First-principles data

PBEsol on HSE06 geometries predicts that substitutional fluorine on the oxygen site neighboring substitutional magnesium on the silicon site (F_O–Mg_Si) in alpha-quartz silicon dioxide (No. 154) (charge 0, spin 1/2, about C1 symmetry, nucleus: O with 1 Si at 1.67 Å and 1 Mg at 1.99 Å, with the most spin) (remark: HSE06, which gave the structure, may spread the hole too far) has an isotropic hyperfine interaction with the oxygen-17 nucleus of -16.7 MHz, a ¹⁷O anisotropic hfi parameter (A∥ − a)/2 of -81.5 MHz, a ¹⁷O quadrupole coupling constant of -8.09 MHz and a site spin magnetisation (Voronoi-cell integration) of 0.558 electrons.
DD-PBE0 on HSE06 geometries gives P on O's site in monoclinic HfO2 (P21/c) (charge 0, spin 1/2, on the O site with 3 Hf at a mean 2.08 Å, about C1 symmetry, nucleus: O with 3 Hf at 2.02 to 2.25 Å, 2.63 Å from the atom with the most spin) (remark: this charge is never the stable one) an isotropic hyperfine interaction with the oxygen-17 nucleus of -16.4 MHz, a ¹⁷O anisotropic hfi parameter (A∥ − a)/2 of -10.1 MHz, a ¹⁷O quadrupole coupling constant of 0.73 MHz and a site spin magnetisation (Voronoi-cell integration) of 0.063 electrons.
r²SCAN on HSE06 geometries gives substitutional silicon on the aluminum site (Si_Al) in α-aluminium oxide (No. 167) (charge 0, spin 1/2, about C3 symmetry, nucleus: O with 3 Al at 1.80 to 1.92 Å, 2.32 Å from the atom with the most spin, mean of 3 alike) (remark: this charge is never the stable one; in a test radical the isotropic part was over 25% off the all-electron value) an isotropic hyperfine interaction with the oxygen-17 nucleus of -108 MHz and a ¹⁷O anisotropic hfi parameter (A∥ − a)/2 of -12.2 MHz.